Computed values

We ran HSE06+D3(BJ) on Ge_Ta (13-fold site) in Se1 Ta2 in P4/nmm, tetragonal (6.25% Ge) and found that its mean density of states in a window of roughly ±0.4 eV centred on E_F is 0.344 states/eV per atom.
When neutral Vac_Si (site 5 of 5) in C3 Ge8 Si5 in Cm, monoclinic (48-atom cell) is calculated with r2SCAN, the mean density of states in a window of roughly ±0.4 eV centred on E_F is 0.191 states/eV per atom.
We ran WC on Mg1 Ni1 Si1 in P4/nmm, tetragonal and found that its mean density of states in a window of roughly ±0.4 eV centred on E_F is 0.524 states/eV per atom.
When neutral Vac_Ti in ordered Zr0.5Ti0.5Fe in P4/mmm, tetragonal (32-atom cell) is calculated with PBEsol (remark: doubtful: the average over energy may be far from the value at the Fermi level itself, and can even change the other way), the mean density of states in a window of roughly ±0.4 eV centred on E_F is 0.699 states/eV per atom.
When neutral Vac_N (site 1 of 5) in C1 N5 Ta5 W1 in Pm, monoclinic (24-atom cell) is calculated with r2SCAN, the mean density of states in a window of roughly ±0.4 eV centred on E_F is 0.225 states/eV per atom.
When Cu1 La3 in Pnma, orthorhombic is calculated with BEEF-vdW, the mean density of states in a window of roughly ±0.4 eV centred on E_F is 1.413 states/eV per atom.
We ran r2SCAN on SrNi11AuB6 in Cm and found that its mean density of states in a window of roughly ±0.4 eV centred on E_F is 0.472 states/eV per atom.
When As substituting for N (site 1 of 6) in Ta3Nb4CN6 in P3m1 (4.17% As) is calculated with r2SCAN, the mean density of states in a window of roughly ±0.4 eV centred on E_F is 0.259 states/eV per atom.
We ran r²SCAN+rVV10 on Ca2 Fe2 Ge2 N1 in C2/m, monoclinic and found that its mean density of states in a window of roughly ±0.4 eV centred on E_F is 0.478 states/eV per atom.
When Cd_Cu in Cu2 La2 O5 in Pbam, orthorhombic (1 in 8) is calculated with r²SCAN+rVV10, the mean density of states in a window of roughly ±0.4 eV centred on E_F is 0.218 states/eV per atom.
We ran r2SCAN on Al4 Cu1 Ni3 in Im-3m, cubic and found that its mean density of states in a window of roughly ±0.4 eV centred on E_F is 0.335 states/eV per atom.
When Ge_Pt in sudovikovite (platinum diselenide) (1 in 9) is calculated with HISS, the mean density of states in a window of roughly ±0.4 eV centred on E_F is 0.035 states/eV per atom.
When In_Mg in Hf1 Mg2 Sc3 in P4/mmm, tetragonal (1 in 8) is calculated with HISS, the mean density of states in a window of roughly ±0.4 eV centred on E_F is 0.633 states/eV per atom.
We ran PBEsol on Fe2 Pd1 in Fd-3m, cubic and found that its mean density of states in a window of roughly ±0.4 eV centred on E_F is 0.867 states/eV per atom, its spin polarization near the Fermi level is -11.71 % and its largest on-site spin moment is 2.241 Bohr magnetons.
We ran vdW-DF3-opt1 on Ni3Ti-type TiPt3 and found that its mean density of states in a window of roughly ±0.4 eV centred on E_F is 0.557 states/eV per atom.
We ran PBEsol on Al2 As1 Ga4 N3 P2 in R3, rhombohedral and found that its mean density of states in a window of roughly ±0.4 eV centred on E_F is 0.091 states/eV per atom and its Ga4Al2N3P3–Ga4Al2N3As3 mixing energy (R3 endmembers as reference) is 3.150 meV/atom.
We ran HSE06 on Au1 Ba5 Rh2 in Fmmm, orthorhombic and found that its mean density of states in a window of roughly ±0.4 eV centred on E_F is 0.538 states/eV per atom.
We ran r²SCAN-L on Ba1 Ir1 P2 Rh1 in I-4m2, tetragonal and found that its mean density of states in a window of roughly ±0.4 eV centred on E_F is 0.581 states/eV per atom.
We ran r²SCAN+SOC on neutral Vac_Zr (site 3 of 3) in ordered Hf0.25Zr0.75P in P3m1, trigonal (32-atom cell) and found that its mean density of states in a window of roughly ±0.4 eV centred on E_F is 0.341 states/eV per atom.
When Te_As in As1 Cd1 Ge1 P1 Sn1 in P1, triclinic (1 in 7) is calculated with r2SCAN, the mean density of states in a window of roughly ±0.4 eV centred on E_F is 0.134 states/eV per atom.
When Fe_Ni in NiGe (nickel germanide) in P4/nmm, tetragonal (1 in 16) is calculated with PBEsol, the mean density of states in a window of roughly ±0.4 eV centred on E_F is 0.303 states/eV per atom.
When neutral Vac_Y in Au1 Rh3 Y2 in R-3m, rhombohedral (24-atom cell) is calculated with r²SCAN+SOC, the mean density of states in a window of roughly ±0.4 eV centred on E_F is 0.720 states/eV per atom.
When Ba2Pt3AgSn4 in P-4m2 is calculated with AM05, the mean density of states in a window of roughly ±0.4 eV centred on E_F is 0.503 states/eV per atom.
When neutral Vac_Al in Al1 In1 La1 in P-6m2, hexagonal (36-atom cell) is calculated with r2SCAN, the mean density of states in a window of roughly ±0.4 eV centred on E_F is 0.524 states/eV per atom.